{"formula": "PdCo2", "sg": "I4/mmm", "xc": "r2SCAN", "field gradient Vzz (Co) [×10²¹ V/m²]": 1.43, "field gradient's asymmetry (Co)": 0.00, "quadrupole coupling size (Co) [MHz]": 14.6, "highest NQR line (Co) [MHz]": 3.12, "field gradient Vzz (Pd) [×10²¹ V/m²]": 2.96, "field gradient's asymmetry (Pd)": 0.00}
{"formula": "ZrCu2Cs2S4", "sg": "C222", "xc": "r2SCAN+rVV10", "field gradient Vzz (Cs) [×10²¹ V/m²]": -5.32, "field gradient's asymmetry (Cs)": 0.02, "quadrupole coupling size (Cs) [MHz]": 0.441, "highest NQR line (Cs) [MHz]": 0.095, "field gradient Vzz (Zr) [×10²¹ V/m²]": 6.35, "field gradient's asymmetry (Zr)": 0.04}
{"formula": "Cu3P2S8", "sg": "P-3m1", "xc": "r2SCAN+rVV10", "field gradient Vzz (Cu) [×10²¹ V/m²]": -6.41, "field gradient's asymmetry (Cu)": 0.24, "quadrupole coupling size (Cu) [MHz]": 34.1, "highest NQR line (Cu) [MHz]": 17.2, "field gradient Vzz (P) [×10²¹ V/m²]": -2.39, "field gradient's asymmetry (P)": 0.00}
{"formula": "TaTl2RbSe4", "sg": "I-42m", "xc": "r2SCAN+rVV10", "field gradient Vzz (Rb) [×10²¹ V/m²]": -4.67, "field gradient's asymmetry (Rb)": 0.00, "quadrupole coupling size (Rb) [MHz]": 15.1, "highest NQR line (Rb) [MHz]": 7.53, "field gradient Vzz (Tl) [×10²¹ V/m²]": -13.6, "field gradient's asymmetry (Tl)": 0.18}
{"formula": "Ti4CrIn3", "sg": "P4/mmm", "xc": "r2SCAN", "field gradient Vzz (Cr) [×10²¹ V/m²]": 6.11, "field gradient's asymmetry (Cr)": 0.00, "quadrupole coupling size (Cr) [MHz]": 22.2, "highest NQR line (Cr) [MHz]": 11.1}
{"formula": "AuPd3Y2Si4", "sg": "P-4m2", "xc": "r2SCAN", "field gradient Vzz (Y) [×10²¹ V/m²]": 2.32, "field gradient's asymmetry (Y)": 0.28}
{"formula": "Bi2Ga3In8", "sg": "C2/m", "xc": "r2SCAN", "field gradient Vzz (Bi) [×10²¹ V/m²]": 31.3, "field gradient's asymmetry (Bi)": 0.02, "quadrupole coupling size (Bi) [MHz]": 319, "highest NQR line (Bi) [MHz]": 53.2}
{"formula": "GaRhNi2Sc4", "sg": "R-3m", "xc": "r2SCAN", "field gradient Vzz (Ni) [×10²¹ V/m²]": -0.18, "field gradient's asymmetry (Ni)": 0.00, "quadrupole coupling size (Ni) [MHz]": 0.698, "highest NQR line (Ni) [MHz]": 0.349, "field gradient Vzz (Rh) [×10²¹ V/m²]": 0.36, "field gradient's asymmetry (Rh)": 0.00}
{"formula": "BaSrAg", "sg": "C2/m", "xc": "r2SCAN", "field gradient Vzz (Ba) [×10²¹ V/m²]": -1.78, "field gradient's asymmetry (Ba)": 0.43, "quadrupole coupling size (Ba) [MHz]": 10.1, "highest NQR line (Ba) [MHz]": 5.22, "field gradient Vzz (Sr) [×10²¹ V/m²]": 1.61, "field gradient's asymmetry (Sr)": 0.73}
{"formula": "LaFrS2", "sg": "R-3m", "xc": "r2SCAN+rVV10", "field gradient Vzz (S) [×10²¹ V/m²]": 0.32, "field gradient's asymmetry (S)": 0.00, "quadrupole coupling size (S) [MHz]": 0.540, "highest NQR line (S) [MHz]": 0.270}
{"formula": "delafossite copper tantalum nitride", "xc": "r2SCAN", "field gradient Vzz (Cu) [×10²¹ V/m²]": -10.2, "field gradient's asymmetry (Cu)": 0.00, "quadrupole coupling size (Cu) [MHz]": 54.4, "highest NQR line (Cu) [MHz]": 27.2, "field gradient Vzz (Ta) [×10²¹ V/m²]": 14.1, "field gradient's asymmetry (Ta)": 0.00}
{"formula": "SnAg2YS4", "sg": "P2/m", "xc": "r2SCAN", "field gradient Vzz (Y) [×10²¹ V/m²]": 2.42, "field gradient's asymmetry (Y)": 0.25, "field gradient Vzz (Sn) [×10²¹ V/m²]": 1.75, "field gradient's asymmetry (Sn)": 0.73}